DFT results

r2SCAN meta-GGA run on InGaZnO4 (amorphous, low density, 4.75 g/cm³), In atom (bonded to 5 O and 1 H; to 5 O without the defect; 1.90 Å from the defect) at interstitial H (charge -1; as H on metal; nearest metals Zn at 1.7 Å, In at 1.9 Å, In at 3.4 Å, Zn at 3.5 Å and Ga at 3.5 Å) (remark: not checked against measurements; a learned potential made the glass; usually not the lowest form at this charge; includes a lasting rearrangement of the glass; without the cell's charged background, about 0.2 eV higher per unit of positive charge; with the core hole its sign may differ) finished: initial-state In 1s binding energy relative to the average for indium in the defect-free film = -0.15 eV, change in the atom's initial-state In 1s binding energy on introducing the defect = -0.39 eV
r2SCAN meta-GGA run on amorphous indium-gallium oxide (2:1 In:Ga), In atom (bonded to 6 O; 3.70 Å from the defect) at an O vacancy holding one H (charge +1; as H on metal; the missing O was bonded to 1 In and 2 Ga; nearest metals Ga at 2.1 Å, Ga at 2.5 Å, In at 3.1 Å, Ga at 3.2 Å and Ga at 3.6 Å) (remark: not checked against measurements; a learned potential made the glass; without the cell's charged background, about 0.2 eV higher per unit of positive charge; with the core hole its sign may differ) finished: initial-state In 1s binding energy relative to the average for indium in the defect-free film = -0.07 eV, change in the atom's initial-state In 1s binding energy on introducing the defect = 0.03 eV